According to DFT (r2SCAN), Ba2WO3F4 in Cc has an average Bader volume of Ba of 23.3 Å3, an average Bader volume of W of 8.8 Å3, an average Bader volume of O of 14.3 Å3 and an average Bader volume of F of 14.7 Å3.
According to r2SCAN+rVV10, TlInSn2Cl8 in P-1 has a per-atom electron population of the occupied Sn(5s) states of 1.9, a tin 5s band centre (filled states only, valence band top at zero) of -4.34 eV, a per-atom electron population of the occupied Sn(5p) states of 1.3, a per-atom electron population of the occupied Cl(3p) states of 5.4 and a chlorine 3p band centre (filled states only, valence band top at zero) of -2.19 eV.
At the DFT (r2SCAN) level, As2CaGa2 in P63/mmc shows an energy separation between the two highest valence bands of 1.16 eV.
According to DFT (r2SCAN), Cl3Na5O2Rb2 in I4/mmm has an energy above the convex hull of 41 meV per atom, a cohesive energy of 3.10 eV/atom and a ρ_calc of 2.65 g/cc.
According to r2SCAN+rVV10, C14H14N8NiO2 in P21/c has a shear elastic modulus of 8.6 GPa, a tensile modulus of 21.9 GPa, a Poisson's ratio σ of 0.28, a ρ_calc of 1.74 g/cc, a bulk modulus of 14.2 GPa and an elastic anisotropy (universal index) of 3.1.
According to r2SCAN+rVV10 shifted to the HSE06 gap, C12H17NO4 in P-1 has a principal refractive index at 589 nm (52° from a) of 1.55, a 589 nm refractive index along an indicatrix axis inclined at 36° to b of 1.82 and a principal index of refraction at λ = 589 nm with vibration direction 40° from c of 2.13.
At the DFT (r2SCAN) level, In2LaRu in Cmcm shows a Fermi-level density of states of 0.40 per eV per atom.
At the DFT (r2SCAN) level, Ba2Ag5Zn5 in Amm2 shows an average Bader volume of Ba of 28.1 Å3, an average Bader volume of Ag of 23.5 Å3 and an average Bader volume of Zn of 16.8 Å3.
According to r2SCAN shifted to the HSE06 gap + SOC, BiBSe3O9 in P21/c has a direct optical absorption onset E_onset at 1 μm⁻¹ of 4.25 eV, a calculated absorption onset relative to the band gap of 0.07 eV, a direct optical absorption onset E_onset at 10 μm⁻¹ of 4.57 eV, an α at 589 nm (direct transitions only) of 0.00 per μm and a theoretical maximum power conversion efficiency of a 0.5 μm thick solar cell from direct absorption of 0.0 %.
According to DFT (r2SCAN), CePbRh in P-62m has a ρλ figure of merit along the worst transport axis of 51.4 ×10⁻¹⁶ Ω m².
At the hybrid DFT (HSE06) level, Ni5S2Sn in I4/mmm shows a calculated Eg of 0.00 eV.
According to r2SCAN+U+rVV10, Br4NaTi in P2/m has a magnetic moment per atom of 0.17 μB/atom.
At the DFT (r2SCAN) level, Ag2LaSr in Fm-3m shows a ħω_p (intraband, unscreened) of 4.26 eV, a ħω of the lowest plasmon of 8.66 eV, a plasmonic FOM (−Re ε/Im ε) at 633 nm of 0.02, a solar absorptance of an opaque sample of 42 %, a visible light transmittance of a 10 nm film of 49 % and a ⟨ε2^inter⟩ (800–2500 nm) of 26.
At the r2SCAN+rVV10 shifted to the HSE06 gap level, C9H12O4 in P-1 shows a refractive index n for 589 nm light polarised nearly perpendicular to (010) of 1.58, a principal index of refraction at λ = 589 nm with vibration direction 34° from c of 1.66 and a principal refractive index at 589 nm (38° from a) of 1.69.
At the DFT (r2SCAN) level, CrFe4 in Fmmm shows a per-atom electron population of the occupied Cr(3d) states of 5.2, a DOS-weighted average of E − EF over occupied Cr 3d states of -2.22 eV, a per-atom electron population of the occupied Fe(3d) states of 6.8 and a DOS-weighted average of E − EF over occupied Fe 3d states of -2.40 eV.
According to r2SCAN+U, Cr2UVO8 in Cmmm has a magnetic polarization J of 0.62 T.
At the r2SCAN+U level, KNiPuBr6 in P-31c shows an electric field gradient Vzz at K of -0.55 ×10²¹ V/m², a η of the EFG at K of 0.15, a magnitude of CQ(K) of 0.797 MHz, a position of the highest-frequency peak in the potassium NQR spectrum of 0.400 MHz, an electric field gradient Vzz at Ni of -0.095 ×10²¹ V/m² and a η of the EFG at Ni of 0.80.
According to DFT (r2SCAN), EuF6Fr3 in R-3m has a magnetic polarization J of 0.26 T.
At the DFT (r2SCAN) level, CaCrIrO6 in P-31c shows a conduction-band effective mass of 3.30 m0.
According to DFT (r2SCAN), AlHf2Sn3 in Amm2 has an ε″ (interband, 0.5 eV) of 41, an ε″ (interband, 0.75 eV) of 36, an ε″ (interband, 1 eV) of 28, an ε″ (interband, 1.25 eV) of 28, an ε″ (interband, 1.5 eV) of 26 and an ε″ (interband, 2 eV) of 25.
According to r2SCAN+rVV10, HgNpS2 in P-3m1 has a shortest Np–S distance of 2.70 Å and a shortest Hg–S distance of 3.52 Å.
According to r2SCAN+rVV10, AlCaPtSr in R3m has an ε″ (interband, 3 eV) of 2.7 and an ε″ (interband, 5 eV) of 3.7.
At the DFT (r2SCAN) level, Eu-151 Mossbauer data on EuO6PdTe in P312 shows a Eu isomer shift relative to EuF3 of -5.0 mm/s.
At the r2SCAN+U level, CrF6Sc in Fm-3m shows a largest sphere-integrated spin magnetisation of 2.40 Bohr magnetons.